According to rev-vdW-DF2, a bilayer of H-MoSeTe (Se-Mo-Te from the bottom) in AbA CbC stacking (sites lettered from the bottom, anions in capitals) (remark: not checked against measurements) has an electrostatic potential step (vacuum above minus below) of 1233.6 mV, an interlayer shear mode of rigid layers of 11.3 cm-1 and an interlayer breathing mode of rigid layers of 24.7 cm-1. According to r2SCAN+rVV10, the reaction Si-O + CH3OH → Si-OCH3 + H-O of one molecule with one Si-O bond in Si₂N₂O in the amorphous state (for one representative 1.64 Å Si–O bond, attacked Si coordinated by 1 O and 3 N, leaving O by 2 Si, Si–O–Si angle 114°) (remark: a learned potential made the glass; other bonds change too) has a zero-point correction to the energy of the molecule beside the bond before it reacts (relative to the free gas and the empty glass) of 0.17 eV. According to ωB97M-V//ωB97X-D3(BJ), the gas-phase ligand exchange Ta((CH3)3CN)(N(CH3)2)3 + BH3 → TaH((CH3)3CN)(N(CH3)2)2 + BH2N(CH3)2 (remark: not checked against measurements) has a reaction enthalpy at 298 K of -78.9 kJ/mol, a Gibbs energy of reaction at 100 °C and 1 bar of -91.7 kJ/mol, a Gibbs energy of reaction at 200 °C and 1 bar of -95.6 kJ/mol, a Gibbs energy of reaction at 300 °C and 1 bar of -99.5 kJ/mol and a Gibbs energy of reaction at 400 °C and 1 bar of -103.4 kJ/mol. At the PBEsol on HSE06 geometries level, a defect pair of antisite C on the Si sublattice and vanadium substituting for Si in 4H-silicon carbide [No. 186] (4H polytype, charge -1, spin 1, on the quasi-cubic site of Si and the quasi-cubic site of Si, about C1 symmetry, nucleus: Si with 4 C at 1.83 to 1.90 Å, 3.13 Å from the atom with the most spin) (remark: the isotropic part lacks core polarization) shows an isotropic ²⁹Si hyperfine coupling a of -28.3 MHz and an axial ²⁹Si hyperfine coupling b (A∥ = a + 2b) of -0.92 MHz. At the HISS level, an O vacancy near the interface of orthorhombic Hf₀.₅Zr₀.₅O₂(100) on amorphous Al₂O₃ (at a depth of 3.9 Å in amorphous Al₂O₃ from interface 2, 3-fold coordinated by Al) (remark: one site in one model; a nearby site is lower; a lower state of another sort isn't counted; includes a wider rearrangement of the stack; not converged with the cell's size; a lower structure may be missing; the same calculation in HSE06 missed its lab check) shows a transition level above valence band of orthorhombic Hf0.5Zr0.5O2 (+2/0) of 5.07 eV. At the r2SCAN on HSE06 geometries level, B on Ga's site next to Sc on Ga's site in wurtzite GaN [P63mc] (charge +1, spin 1/2, about Cs symmetry, nucleus: Ga with 4 N at 1.94 to 1.95 Å, 3.49 Å from the atom with the most spin) shows a quadrupole coupling eQVzz/h of ⁶⁹Ga of 1.87 MHz and a net spin on the atom (in its Voronoi cell) of -0.002 electrons. According to RPBE//r2SCAN+rVV10, the reaction O-H* + O-B(OH)2* → (O)2B(OH)* + H2O (condensation; following O-H* + BCl3 → O-BCl2* + HCl and then O-BCl2* + H2O → O-BCl(OH)* + HCl and then O-BCl(OH)* + H2O → O-B(OH)2* + HCl; the grafted B is bonded to one O of the surface) on amorphous SiO2 with 4.1 OH per nm² (1.45 nm² cell) (remark: not checked against measurements; one patch of a glass that a learned potential made) has an activation barrier of 0.80 eV and a reverse barrier (from the adsorbed products) of 0.95 eV. At the r2SCAN ΔSCF level, Cl on O's site next to Na on Cu's site in Cu2O [Pn-3m] (charge +1, atom: Na with 3 O at 2.14 to 2.32 Å, 1 Cl at 2.51 Å and 2 Cu at 2.61 to 2.67 Å, part of the defect) (remark: such values missed their lab check, which had only other elements) shows a core-level Na 1s binding-energy shift (relative to Na on Cu's site at charge 0) of 0.66 eV, an initial-state part of the Na 1s shift (relative to Na on Cu's site at charge 0) of 0.63 eV and a final-state (screening) part of the Na 1s shift (relative to Na on Cu's site at charge 0) of 0.03 eV. According to LAK on r2SCAN geometries, an O atom (bonded to 2 In, 1 Ga and 1 Zn; 3.25 Å from the defect) at an O vacancy (charge 0; the missing O was bonded to 1 In and 3 Zn; nearest metals In at 1.8 Å, Zn at 1.9 Å, Zn at 2.1 Å, Zn at 2.7 Å and Zn at 3.7 Å) in a-In–Ga–Zn–O with cation ratio In:Ga:Zn = 5:1:6 (remark: such values missed their lab check; a learned potential made the glass) has a quadrupole coupling C_Q of ¹⁷O of 2.58 MHz. At the r2SCAN ΔSCF on r2SCAN+rVV10 geometries level, a C atom (in C8H27HfN4; bonded to 3 H and N; one of 8 alike) of reacted Hf(NMe2)4 (turned into C8H27HfN4 (with H3 from the slab, on O)) on fully oxygen-covered TiN(111), with the O adatoms extending the N sublattice and a third of them carrying H (θ = 0.62 nm⁻²) (remark: not checked against measurements; an idealized termination; other products may be lower; the hole is probably overscreened in this small cell) shows a core-level C 1s binding-energy shift (relative to C bonded to 3 H and N in gaseous Hf(NMe2)4, a mean over 8 such atoms, after adding the adsorbate-free surface's work function) of -0.11 eV and a final-state (screening) part of the C 1s shift (relative to C bonded to 3 H and N in gaseous Hf(NMe2)4, a mean over 8 such atoms, after adding the adsorbate-free surface's work function) of -1.55 eV. According to HSE, the Sc_Hf–Si_Hf pair in monoclinic hafnia [No. 14] (charge -2, spin 1/2, about C1 symmetry, nucleus: Si with 3 O at 1.66 to 1.68 Å, part of the defect and with the most spin) (remark: the isotropic part lacks core polarization) has a principal ²⁹Si hyperfine value (smallest in size) of -1569 MHz, a principal ²⁹Si hyperfine value (middle in size) of -1570 MHz and a principal ²⁹Si hyperfine value (largest in size) of -1753 MHz. At the r²SCAN level, germanium impurity atoms dissolved in Ni₂Si (dinickel silicide) [No. 62] (chemical-potential range limited by precipitation of the pure elements or by vacancies forming spontaneously, without other compounds as competing phases) (remark: not checked against measurements) shows an equilibrium activation energy of diffusion as an interstitial, from its most stable site (Ni-rich) of 6.15 eV and an equilibrium activation energy of diffusion as an interstitial, from its most stable site (Si-rich) of 4.56 eV. At the RPBE//rev-vdW-DF2 level, cyclo[C(CH₃)(SiI)CHCHCHCH](ads) → cyclo[C(CH₃)(Si)CHCHCHCH](ads) + I(ads) on Si-terminated ZrSi₂(021), axes ordered c < a < b (remark: not checked against measurements) shows a reaction energy (each species adsorbed separately) of -1.28 eV. According to rev-vdW-DF2, the reaction Ru(Me-amd)2(CO)2* → Ru(CH3NC(CH3)NCH2)(Me-amd)(CO)2* + H* on Al-terminated RuAl(100) precovered with 4.3 C2H5 per nm² (1.61 nm² cell, Me-amd: N,N'-dimethylacetamidinate) (remark: this method missed its lab check on clean surfaces' barriers; it binds differently on the clean surface) has an energy of the transition state less that on the clean surface, both relative to the gas of 1.17 eV. At the rev-vdW-DF2//r2SCAN+rVV10 level, the etch step (*N)2(*NH)Si(NH2) + HF(g) + NH3(g) → (*N)2SiF(NH2)···*NH2 + NH3(g) (HF adding across the Si-N back bond (to *NH), with NH3 as the proton's relay) on amorphous Si₃N₄ substrate covered with NH₂ at 4.3 per nm² and NH at 4.3 per nm² (reactive Si, pre-reaction Si–N bond lengths 1.71, 1.71, 1.81, 1.85 Å, 1.16 nm² supercell) (remark: r2SCAN+rVV10 missed its lab check on barriers; a higher saddle may lie on the way; a lower path may exist; its edge-sharing tetrahedra may be unusually reactive; one patch of a glass that a learned potential made; one site of one small amorphous model; other bonds change too; the saddle covers only a later part of the step; the saddle covers only part of the step; the surface is metastable, as it has a lower form) shows a reverse barrier (from the adsorbed products) of 2.67 eV. According to harmonic transition-state theory on rev-vdW-DF2, scission of surface-bound Rh(CH₂CHCH₂)(CO)₂ into surface-bound Rh(CH₂CHCH₂)(CO) and CO on Rh(111) predosed with O to 7.9 atoms/nm² (simulation cell of 1.01 nm² in the surface plane) (remark: this method missed its lab check on clean surfaces' barriers; the saddle has no imaginary mode on a rigid slab; the layer rearranges into a higher form than its reference, and a lower one may exist; the search may have missed a lower arrangement of the layer; may be too fast, as any rise to the separated fragments isn't counted) has a log10 of the reaction probability per collision from the gas (300 °C, if the layer doesn't block it) of 0.0. According to r2SCAN on HSE06 geometries, the O_C–Sn_C pair in diamond (carbon) (charge -1, spin 1/2, about C1 symmetry, nucleus: O with 1 C at 1.30 Å and 1 Sn at 1.84 Å, part of the defect, 1.87 Å from the atom with the most spin) has a quadrupole coupling eQVzz/h of ¹⁷O of -9.37 MHz and a net spin on the atom (in its Voronoi cell) of 0.082 electrons. According to r2SCAN+rVV10, the etch step (*Ge)2SiCl2 → the surface without it + SiCl2(g) (SiCl2 leaving; once the site has reacted with 1 Cl2) on dimerized Si₀.₅Ge₀.₅(100)-(2×1) with all dimer atoms singly capped by chlorine (at the Si that starts bonded to Cl at 2.03, Cl at 2.09, Ge at 2.37 and Ge at 2.43 Å, whose 2.37 Å bond breaks, whose 2.43 Å bond breaks, 1.22 nm² cell) (remark: includes the strain of a crowded layer; its k-points omit Γ, so the gap may be too wide; one random arrangement of the alloy) has a highest occupied level of the slab (before the step, relative to vacuum) of -6.28 eV, a lowest unoccupied level of the slab (before the step, relative to vacuum) of -4.81 eV, a highest occupied level of the slab (after the step, with any gaseous product gone, relative to vacuum) of -6.44 eV and a lowest unoccupied level of the slab (after the step, with any gaseous product gone, relative to vacuum) of -5.69 eV. At the HISS level, a regular Ge-Ge bond with added 2 H near the interface of nitrided GeO2 on Ge(001) (1.1 Å into the Ge from interface 2) (remark: one site in one model; one charge is only metastable; the same calculation in HSE06 missed its lab check) shows a transition level above valence band of Ge (+1/0) of -0.11 eV. At the DD-PBE0 on HSE06 geometries level, the Ga_Al–V_N pair in wurtzite aluminum nitride (charge -2, spin 1/2, about Cs symmetry, nucleus: N with 4 Al at 1.86 to 1.94 Å, 3.55 Å from the atom with the most spin, mean of 2 alike) shows an isotropic ¹⁴N hyperfine coupling a of 26.2 MHz, an axial ¹⁴N hyperfine coupling b (A∥ = a + 2b) of 2.29 MHz, a quadrupole coupling eQVzz/h of ¹⁴N of -0.21 MHz and a net spin on the atom (in its Voronoi cell) of 0.055 electrons. According to PBEsol ΔSCF on HSE06 geometries, an O atom (bonded to 2 Si at 1.60 to 1.76 Å with an angle of 116°; 2.9 Å from the defect's centre; 0.4 Å into the amorphous SiO2 from the interface at the C face (000-1) of 4H-SiC) at a Si vacancy (charge -1; spin moment 1 μB; 1.4 Å into the 4H-SiC from the interface at the C face (000-1) of 4H-SiC) in a stack of 4H-SiC slab with SiO₂-covered polar surfaces (remark: atoms' shifts narrowly missed their lab check; one small model of the interface; atoms move off their sites) has an initial-state part of the O 1s shift (relative to the same atom without the defect) of -1.75 eV and a final-state (screening) part of the O 1s shift (relative to the same atom without the defect) of -0.07 eV. At the r²SCAN level, the Iᵢ defect in TiSi (titanium monosilicide) [No. 62] (energetically most favorable site, I dislodges Si and takes its place, 7 Ti and 4 Si around I, host Si moved off regular sites, for HI decomposing to dissolved I and free H₂) (remark: not checked against measurements; the lowest interstitial has a host atom off its site, which may take a high barrier to reach; in the undisturbed crystal it would dissolve less, bind to vacancies much more strongly and perhaps move faster; the small cell strains the interstitial, raising its energy) shows a solution energy (without zero-point energy) of 8.36 eV and a solution energy (with zero-point energy) of 8.38 eV. At the rev-vdW-DF2 level, the sublimation 1/2 Ga2(C7H17N2O)2(Me)4(s) → GaC9H23N2O(g) (C7H17N2O has SMILES CN(C)CC([O-])CN(C)C) (molecular crystal, space group P-1, Z = 1 per primitive cell, hypothetical packing taken from the In analogue, ordered model of a disordered crystal) (remark: this method missed its lab check on differences between like compounds; this functional's sublimation energies depend on the pseudopotentials) shows a sublimation enthalpy at 298 K of 110.6 kJ/mol. According to HSE, the O_N–Si_B pair in BN (boron nitride) [No. 216] (lowest formation energy configuration for each q) (remark: the pair may not be bound; not checked against measurements) has a transition level above the valence band top at a hydrostatic volume change of -1.5% (+2/0) of 3.973 eV, a transition level above the valence band top at a hydrostatic volume change of +1.5% (+2/0) of 3.927 eV, a transition level above the valence band top at -2% biaxial strain in the (001) plane in the most favourable orientation (+2/0) of 3.647 eV, a transition level above the valence band top at +2% biaxial strain in the (001) plane in the most favourable orientation (+2/0) of 3.613 eV, a transition level above the valence band top at -1% strain under uniaxial stress along [110] in the most favourable orientation (+2/0) of 3.820 eV and a transition level above the valence band top at +1% strain under uniaxial stress along [110] in the most favourable orientation (+2/0) of 3.832 eV.